Calculated properties

diamond cubic Si (Fd-3m), S on Si's site next to interstitial Ni, net spin 0 μB at charge +2 and 1 μB at charge +1 by hybrid DFT (HSE06) (remark: such barriers missed their lab check, and real ones can be far lower) -> classical activation energy for hole capture at charge +1, from the CC diagram 0.22 eV, Marcus hole-capture barrier, q = +1 0.35 eV
monoclinic HfO₂ (P2₁/c), Be at the Hf position, N↑ − N↓ equivalent to 0 μB at q = 0 and 1 μB at q = -1, higher-lying local minimum at q = 0 by DFT (r2SCAN) (remark: it has rearranged away from the named sites; the same atoms are lower as another defect; one charge is never the lowest (negative U); one vibration describes it poorly; the host also self-traps holes; from an extrapolated curve; such barriers missed their lab check, and real ones can be far lower) -> classical activation energy for hole capture at charge -1, from the CC diagram 0.52 eV
beta-Si3N4 (P63/m), interstitial Si, net spin 1 μB at charge +3 and 0 μB at charge +2, in a metastable form at charge +2 by DD-r²SCAN (remark: such barriers missed their lab check, and real ones can be far lower) -> classical activation energy for hole capture at charge +2, from the CC diagram 0.02 eV, Marcus hole-capture barrier, q = +2 0.02 eV
wurtzite GaN (P63mc), Co on Ga's site, net spin 4 μB at charge 0 and 3 μB at charge -1 by hybrid DFT (HSE06) (remark: such barriers missed their lab check, and real ones can be far lower) -> classical barrier to electron trapping by the defect in charge state 0, from configuration-coordinate curves 0.83 eV, electron capture barrier from Marcus theory (initial charge state 0) 0.75 eV, Marcus hole-capture barrier, q = -1 0.45 eV
InGaZnO4 (P2/m), Hg on Ga's site, with its cations ordered, net spin 0 μB at charge +1 and 1 μB at charge 0 by DD-r²SCAN (remark: a lower electronic state was found; such barriers missed their lab check, and real ones can be far lower) -> classical barrier to electron trapping by the defect in charge state +1, from configuration-coordinate curves 1.52 eV, electron capture barrier from Marcus theory (initial charge state +1) 1.90 eV, classical activation energy for hole capture at charge 0, from the CC diagram 0.00 eV, Marcus hole-capture barrier, q = 0 0.00 eV
α-Al₂O₃, vacant O site, total magnetic moment 0 μB for q = 0 and 1 μB for q = -1 by HISS (remark: one charge is never the lowest (negative U); such barriers missed their lab check, and real ones can be far lower) -> classical barrier to electron trapping by the defect in charge state 0, from configuration-coordinate curves 0.18 eV
diamond-cubic Ge (Fd-3m), Ni on Ge's site, net spin 1 μB at charge -1 and 2 μB at charge -2 by DD-r²SCAN (remark: the spin is unsure; from an extrapolated curve; such barriers missed their lab check, and real ones can be far lower) -> classical activation energy for hole capture at charge -2, from the CC diagram 0.61 eV
quartz (SiO₂) (P3₂21), Pb at the Si position, total magnetic moment 0 μB for q = 0 and 1 μB for q = -1 by DFT (r2SCAN) (remark: such barriers missed their lab check, and real ones can be far lower) -> classical barrier to electron trapping by the defect in charge state 0, from configuration-coordinate curves 1.23 eV, electron capture barrier from Marcus theory (initial charge state 0) 0.46 eV, classical activation energy for hole capture at charge -1, from the CC diagram 1.47 eV, Marcus hole-capture barrier, q = -1 1.05 eV
monoclinic ZrO2 (P21/c), Rh on Zr's site, net spin 1 μB at charge -4 and 0 μB at charge -5, in a metastable form at charge -4 by DD-r²SCAN (remark: one charge is never the lowest (negative U); it has rearranged away from the named sites; a lower electronic state was found; one vibration describes it poorly; such barriers missed their lab check, and real ones can be far lower) -> classical barrier to electron trapping by the defect in charge state -4, from configuration-coordinate curves 0.10 eV, electron capture barrier from Marcus theory (initial charge state -4) 0.03 eV
4H-SiC, complex of a C-on-Si antisite and a H interstitial, at the k site of Si, total magnetic moment 1 μ_B for q = 0 and 0 μ_B for q = -1 by hybrid DFT (HSE06) (remark: such barriers missed their lab check, and real ones can be far lower) -> classical barrier to electron trapping by the defect in charge state 0, from configuration-coordinate curves 0.02 eV, electron capture barrier from Marcus theory (initial charge state 0) 0.00 eV, Marcus hole-capture barrier, q = -1 1.55 eV
orthorhombic Si₂N₂O (Cmc2₁), vacant Si site, N↑ − N↓ equivalent to 0 μB at q = -2 and 1 μB at q = -3, higher-lying local minimum at q = -2 by DD-r²SCAN (remark: a lower electronic state was found; one vibration describes it poorly; such barriers missed their lab check, and real ones can be far lower) -> classical barrier to electron trapping by the defect in charge state -2, from configuration-coordinate curves 0.01 eV, electron capture barrier from Marcus theory (initial charge state -2) 0.04 eV
monoclinic Ga₂O₃, Tc at the Ga position, on Ga bonded to 6 O at 2.00 Å on average, magnetization 3 μB per cell at charge +1 and 2 μB per cell at charge 0 by DFT (r2SCAN) (remark: from an extrapolated curve; such barriers missed their lab check, and real ones can be far lower) -> classical barrier to electron trapping by the defect in charge state +1, from configuration-coordinate curves 0.12 eV, electron capture barrier from Marcus theory (initial charge state +1) 0.13 eV
HfZrO4 (Pc), Cu on Hf's site, net spin 3 μB at charge +2 and 4 μB at charge +1, in a metastable form at charge +1 by hybrid DFT (HSE06) (remark: the same atoms are lower as another defect; one charge is never the lowest (negative U); the host also self-traps holes; such barriers missed their lab check, and real ones can be far lower) -> classical activation energy for hole capture at charge +1, from the CC diagram 0.01 eV, Marcus hole-capture barrier, q = +1 0.01 eV